Task: estimate the PBEsol result for a (111)-oriented surface of L12 MnPt3 (thickness t = 15.6 Å).
Answer: maximum site-projected spin moment 3.914 μB

Q: What does PBEsol give for Ga-site Hg (Hg(Ga)) in rhombohedral InGaO3 (R32) (1 in every 8 substituted)?
A: The substitutional energy is 5.49 eV.

Q: What does r2SCAN give for a neutral Si vacancy (V(Si)) (site 4 of 4) in orthorhombic ZrTiSi4 (Amm2) (30-atom cell, chemical potentials of the pure elements)?
A: The E_f is 1.48 eV.

In the lab, bulk Nb2O5 (amorphous) shows a band gap of 3.4 eV.
Q: What does HSE06@PBE give for a (010)-oriented surface of orthorhombic Nb2O5 (niobium pentoxide) (Pmmn) (thickness t = 6.4 Å)?
A: The theoretical band gap is 3.71 eV.

Q: What does MACE-MPA-0 (machine-learned potential) give for monoclinic K2TlBi3S6 (C2/m)?
A: The G_VRH is 20.13 GPa, the polycrystalline Young's modulus (Hill) is 51.10 GPa, the highest Gamma-point phonon wavenumber of the calculated cell is 231.3 cm^-1, the energy relative to the composition-weighted average of TlBiS2 and KBiS2 in their R-3m forms is -4.415 meV atom⁻¹, the Poisson's ratio (Voigt–Reuss–Hill average) is 0.269 and the isotropic aggregate V_P is 3.421 km/s.

Q: What does revPBE give for a (101)-oriented surface of tetragonal Ta2Co (I4/mcm) (thickness t = 7.7 Å)?
A: The D(E) averaged from about 0.2 eV below to about 0.2 eV above E_F is 1.125 states/eV per atom.

Task: estimate the PET-OMAD-S (machine-learned potential) result for a neutral Ta interstitial (Ta(i)) in bcc tantalum (32-atom cell, chemical potentials of the pure elements).
Answer: E_f 6.86 eV

Q: What does PBE give for orthorhombic Mn3CuAu2Sn2 (Amm2)?
A: The formation energy per atom is 0.13 eV/atom.

Task: estimate the PBEsol result for a (10-10)-oriented surface of δ′-niobium nitride (thickness t = 7.7 Å).
Answer: average nearest-neighbour interatomic distance 2.137 Å, extent of the slab's atomic coordinates along the surface normal 6.405 Å and minimum nearest-neighbour distance 2.110 Å

Task: estimate the PBE result for the (110) surface of PtPdSi (F-43m) (6.1 Å film).
Answer: surface energy σ 1.20 J/m^2

Q: What does PBEsol give for a (010)-oriented surface of orthorhombic In2GaP2As (Imm2) (thickness t = 18.4 Å)?
A: The CBM depth below vacuum is 4.20 eV.

Q: What does r2SCAN give for monoclinic TaNbW2S2O6 (Cm) (remark: doubtful: the cell and its end members may not have kept one structure)?
A: The energy relative to the composition-weighted average of TaNbW2O8 and TaNbW2S8 in their Cmm2 forms is 149.0 meV atom⁻¹.

Task: estimate the LDA result for a (11-20)-oriented surface of rhombohedral Be2Cd2HgTe5 (R3m) (thickness t = 4.3 Å).
Answer: ionization energy 5.60 eV

Q: What does PBEsol give for tetragonal CaSrO4 (I422)?
A: The atomic volume is 12.4 Å3/atom.

Task: estimate the r2SCAN+rVV10 result for tetragonal LaSiGeNbO8 (I-4m2) (remark: doubtful).
Answer: directionally averaged hole effective mass (harmonic mean) 1.015 mₑ

Q: What does PBEsol give for ScAlO3 (R3c)?
A: The theoretical max. energy gap near E_F is 4.707 eV and the theoretical energy separation between the highest filled and lowest empty states is 4.707 eV.